We ran DFT-r2SCAN on Ca₄Ga₃Ge (space group Pmm2) and found that its modulus of rigidity is 29.8 GPa and its Young's modulus of elasticity is 73 GPa.